Computed values

When the α-manganese molybdate(110) surface (outermost layer O, subsurface O and Mn2O4, from the bulk band edges) is calculated with HSE06 hybrid DFT, the ionization energy is 6.47 eV.
When the K2NaMoF6(110) surface (Fm-3m, #225) (outermost layer 2 F, subsurface K2NaMoF2, from the bulk band edges) is calculated with r2SCAN+U, the ionization energy is 5.78 eV.
We ran HSE06 hybrid DFT on the (110) surface of Ba3MnSb2O9 (C2/c) (ending in half a plane of Ba2Mn2 over O, from the bulk band edges) and found that its ionization energy is 3.79 eV.
When the melilite-type Na2LiBe2F7(110) surface (outermost layer Na, subsurface 2 F, from the bulk band edges) is calculated with r2SCAN meta-GGA, the ionization energy is 8.82 eV.